Simulation summary

amorphous InGaZnO4 with a low mass density of 5.53 g cm⁻³, O atom (bonded to 2 In and 2 Ga at 1.87 to 2.59 Å), melt-quench model no. 4, without defects / r2SCAN meta-GGA (remark: such values missed their lab check; a learned potential made the glass) / ¹⁷O NMR quadrupolar coupling parameter C_Q -2.38 MHz / EFG asymmetry parameter η 0.85
amorphous mixed oxide of indium, gallium and zinc in the atomic proportions 4:1:1, O atom (bonded to 4 In; 3.38 Å from the defect) at interstitial H (charge -1; as H on metal; nearest metals In at 1.8 Å, In at 1.9 Å, Zn at 3.1 Å, In at 3.3 Å and Ga at 3.3 Å) / HSE06 on r2SCAN geometries (remark: such values missed their lab check; a learned potential made the glass; usually not the lowest form at this charge; the sign means little, as η is near 1) / ¹⁷O NMR quadrupolar coupling parameter C_Q -2.52 MHz
amorphous In-Ga-Zn oxide (In:Ga:Zn = 5:1:3), O atom (bonded to 2 In and 2 Zn; 3.68 Å from the defect) at interstitial H (charge +1; as a hydroxyl; nearest metals Zn at 2.4 Å, In at 2.6 Å, Ga at 2.6 Å, In at 2.8 Å and In at 3.1 Å) / LAK on r2SCAN geometries (remark: such values missed their lab check; a learned potential made the glass; the sign means little, as η is near 1) / ¹⁷O NMR quadrupolar coupling parameter C_Q 1.65 MHz
amorphous In-Ga oxide (In:Ga = 3:1), O atom (bonded to 4 In at 2.07 to 2.33 Å), defect-free, quenched sample 1 / LAK on r2SCAN geometries (remark: such values missed their lab check; a learned potential made the glass) / ¹⁷O NMR quadrupolar coupling parameter C_Q 2.14 MHz